{"formula": "orthorhombic PbZrF6 (lead hexafluorozirconate)", "sg": "Pmma, orthorhombic", "xc": "HSE06 hybrid DFT", "calculated direct gap E_g^dir [eV]": 5.84}
{"formula": "Li8Hg3S6", "sg": "C2", "xc": "r2SCAN meta-GGA", "atomic volume [A^3/atom]": 18.8}
{"formula": "cubic TiV3", "sg": "Fm-3m, cubic", "xc": "DFT (PBE)", "atomic volume [A^3/atom]": 14.3}
{"formula": "K2Fe3CuAs4", "sg": "Ima2", "xc": "r²SCAN+rVV10", "E_form [eV per atom]": -0.35}
{"formula": "FeSbO3", "sg": "C2/c", "xc": "r2SCAN meta-GGA", "maximum local magnetic moment [μ_B]": 3.50, "magnetization [T]": 0.00, "energetic preference for ferromagnetism over the lowest-lying alternative ordering [meV per magnetic atom]": -350}
{"formula": "cubic BZO", "sg": "Pm-3m, cubic", "xc": "DFT (PBE)", "magnetic moment [μ_B/atom]": 0.00}
{"formula": "rhombohedral BaCs2F6Sn", "sg": "R3, rhombohedral", "xc": "DD-r²SCANH with spin-orbit coupling", "calculated band-gap energy [eV]": 7.36}
{"formula": "rhombohedral AuO2Y", "sg": "R-3m, rhombohedral", "xc": "HSE06 hybrid DFT", "calculated band-gap energy [eV]": 3.61}
{"formula": "rhombohedral F3K4NbS2", "sg": "R3m, rhombohedral", "xc": "HSE06+D3", "calculated direct gap E_g^dir [eV]": 1.47, "ρ [g/cm³]": 3.41, "E_compound − E_competing phases [meV atom⁻¹]": 27}
{"formula": "triclinic Co2Mg2NiO5", "sg": "P-1, triclinic", "xc": "r²SCAN+U", "atomic volume [A^3/atom]": 9.4}
{"formula": "monoclinic Li10Pd3Si2", "sg": "Cm, monoclinic", "xc": "r²SCAN+rVV10", "atomic volume [A^3/atom]": 14.2}
{"formula": "D019 VCo3", "sg": "P63/mmc", "xc": "DFT (PBE)", "bulk modulus B [GPa]": 250}
{"formula": "tetragonal CuIrOsTi2", "sg": "I4mm, tetragonal", "xc": "DFT (PBE)", "atomic volume [A^3/atom]": 14.4}
{"formula": "cubic Cs3F6Tl", "sg": "Fm-3m, cubic", "xc": "r2SCAN meta-GGA", "magnetic moment [μ_B/atom]": 0.00}
{"formula": "SrCuGe2O6", "sg": "C2/c", "xc": "r²SCAN+rVV10", "E_form [eV per atom]": -1.99}
{"formula": "triclinic NbOBr2 (niobium oxide dibromide)", "sg": "P-1, triclinic", "xc": "r²SCAN+rVV10", "atomic volume [A^3/atom]": 22.8}